DFT results

We ran r2SCAN on Bi at the Σ13 (320)[001] symmetric tilt grain boundary in fcc Cu (solute concentration at the boundary of 1 atom/0.69 nm²) (remark: not checked against measurements) and found that its solute energy at the most stable free-surface site on either side of the fracture, relative to substitutional solution in bulk Cu (negative = segregates) is -3.29 eV.
We ran LAK on r2SCAN geometries on Sn-substituted α-Ga2O3 (R-3c) ([Sn] = 1.3×10²¹ cm⁻³, 3.12% of Ga sites) (neutral dopants on a regular lattice, r2SCAN cell of the dopant-free crystal, SOC off) (remark: not checked against measurements) and found that its impurity potential seen by electrons 1.31 eV from E_C at a crystal momentum transfer of 0.70 Å⁻¹ (rms matrix element × V_cell) is 75 eV Å³.
When a free-standing (101) film of 8 cation layers cut from polar orthorhombic (Pca21) HfO2 (polar axis c, with 1 × (Cl⁻ added on the positive face and H⁺ added on the negative face) per 36 Å² cell) is calculated with LDA on r2SCAN+rVV10 geometries (remark: not checked against measurements; the bare film is only metastable), the energy of reaction of the pristine film with HCl, per charge pair formed on its faces (negative if exothermic) is -3.928 eV.
We ran LAK on r2SCAN geometries on an O atom (bonded to 1 Ga and 3 Zn at 1.84 to 2.14 Å) in amorphous 1:3:6 indium-gallium-zinc oxide (quenched sample no. 7, free of defects) (remark: such values missed their lab check; a learned potential made the glass) and found that its ¹⁷O quadrupole coupling constant (C_Q) is -2.14 MHz.
We ran r2SCAN on a Zn atom (bonded to 4 O; 3.52 Å from the defect) at an O vacancy (charge 0; the missing O was bonded to 4 Zn; nearest metals Zn at 1.3 Å, Zn at 1.7 Å, Zn at 1.8 Å, Zn at 2.9 Å and Zn at 3.5 Å) in amorphous gallium zinc oxide with an atomic Ga:Zn ratio of 1:5 (remark: not checked against measurements; a learned potential made the glass; with the core hole its sign may differ) and found that its initial-state ΔBE(Zn 1s) vs. the Zn mean in the defect-free film is -0.22 eV and its Zn 1s binding energy shift in the initial-state approximation, relative to the same atom without the defect is -0.01 eV.
When 6-atom Mn cluster on α-SiO2(101) (cristobalite) with a surface F density of 4.9 nm⁻² (most stable cluster geometry obtained, surface reaction not included) is calculated with PBEsol (remark: the same calculation in r2SCAN+rVV10 missed its lab check; rests on an intact structure that is metastable against reacting with the surface; its magnetic state differs between methods), the E_b/n relative to isolated adatoms (positive = attractive) is 2.02 eV, the detachment energy of one atom to an isolated adatom is 3.02 eV, the E_b = (E_slab + n E_atom − E_cluster/slab)/n is 2.08 eV, the fragmentation energy into adsorbed clusters of 4 and 2 atoms is 4.68 eV and the fragmentation energy into adsorbed clusters of 3 and 3 atoms is 4.39 eV.
We ran HSE06 on the (Ge_Al–O_N) defect complex in w-aluminium nitride (charge -1, spin 1/2, about C1 symmetry, nucleus: Al with 4 N at 1.85 to 1.90 Å, 3.14 Å from the atom with the most spin) (remark: this charge is never the stable one) and found that its ²⁷Al C_Q is 3.50 MHz, its η_EFG is 0.68, its integrated spin magnetization in the atom's Voronoi volume is 0.004 electrons, its spin-up minus spin-down s occupation in the atom's PAW sphere is 0.002 electrons and its PAW-sphere p spin population of the atom is 0.002 electrons.
When Au_Ga at the As-core Lomer edge dislocation in GaAs (gallium monoarsenide) (F-43m, cubic) (Burgers vector 1/2⟨110⟩, line along ⟨110⟩, glide plane (001), core structure: 5/7 ring, one defect per 16.0 Å of line) is calculated with r2SCAN (remark: not checked against measurements; the crystal between the cell's cores is strongly sheared), the +1/0 charge-state transition energy in the bulk crystal, away from the dislocation, referenced to the bulk valence band edge is 0.02 eV, the 0/-1 charge-state transition energy in the bulk crystal, away from the dislocation, referenced to the bulk valence band edge is 0.27 eV and the -1/-2 charge-state transition energy in the bulk crystal, away from the dislocation, referenced to the bulk valence band edge is 0.57 eV.
When the (Cl_S–H_i) defect complex in 2H-tungsten(IV) sulfide (P6_3/mmc, hexagonal) (2H polytype, at the measured lattice, charge 0, Cs symmetry, local vibrational mode: the 2nd highest of 6, a bend or wag of H across its bonds to W and Cl) is calculated with RPBE, the harmonic wavenumber is 734 cm-1.
When a bilayer of α-In2Se3-type In2Te3 (fourfold side down) in AbBcA BcCaB stacking (stacking sequence read from the bottom up, capital letters denote anions) is calculated with rev-vdW-DF2 (remark: not checked against measurements; rough, as the gap is nearly or fully closed; a layer's own planes slip at some shifts, so it may keep its form only by symmetry), the electrostatic potential of the top vacuum region relative to the bottom one is -1383.4 mV, the rigid-layer shear (C) mode frequency is 13.5 cm-1 and the rigid-layer compressional mode frequency is 17.7 cm-1.
When the (Al_Zn–Li_Zn) defect complex in InGaZnO4 (indium gallium zinc oxide) (P2/m, monoclinic) (cation-ordered structure, total magnetic moment 1 μB for q = +1 and 0 μB for q = 0) is calculated with DD-r2SCAN (remark: such values missed their lab check), the 1D effective phonon energy ħΩ, charge +1, +1/0 CCD is 25 meV, the lattice relaxation energy in charge state 0, starting from the relaxed structure of charge state +1 is 1.56 eV, the electron–phonon coupling strength (Huang–Rhys factor) in charge state 0, from the geometry of charge state +1 is 45, the 1D effective phonon energy ħΩ, charge 0, +1/0 CCD is 31 meV and the PL FWHM (0 K, electron capture, initial charge +1) is 0.48 eV.
When a bilayer of HfSSe (Se-Hf-S from the bottom) on HfS2 with its upper layer shifted 1/6 of the cell's long diagonal from AbC CbA stacking (sites lettered from the bottom, anions in capitals, strained to a common lattice, AbC AcB is at 1/3) is calculated with r2SCAN+rVV10 (remark: not checked against measurements), the stacking energy with respect to AbC AcB is 39.20 meV per unit cell, the interlayer spacing d (between the facing atomic planes) is 3.438 angstrom and the electrostatic potential of the top vacuum region relative to the bottom one is 59.1 mV.